Simulation summary

crystal & symmetry & theory & remark & mixing energy relative to PtSnSe and PtGeSe in the Pca21 structure [meV per atom] \\
\hline
Pt4SnGe3Se4 & P1 & DFT-LDA & doubtful: it includes the strain energy of another functional's geometry & 16.04 \\